Computed values

[r2SCAN] Ca5Pt2Al (I4/mcm): magnetic moment = 0.00 μB per atom
[r2SCAN+rVV10] CaTi2N2Cl4 (C2/m, monoclinic): density = 2.66 g/cm³, energy above competing phases = 180 meV/atom, cohesive energy = 5.00 eV/atom
[r2SCAN] La2AuNBr2 (Ibam): volume = 27.2 Å³ per atom
[r2SCAN] YbCuBi (P63mc): formation energy = -0.55 eV per atom
[r2SCAN] NaCa2In (Fm-3m): density = 2.95 g/cm³, energy above competing phases = 12 meV/atom, cohesive energy = 2.25 eV/atom, states at Fermi level = 0.43 per eV per atom
[r2SCAN+rVV10] KH3PO4Cl (P6_3mc, hexagonal): magnetic moment = 0.00 μB per atom
[r2SCAN] Lu6NiIn2 (Immm, orthorhombic), treated as non-magnetic: volume = 25.4 Å³ per atom
[r2SCAN+U] Li4Ba7Co4O17 (P-43m, cubic): computed least direct gap = 1.13 eV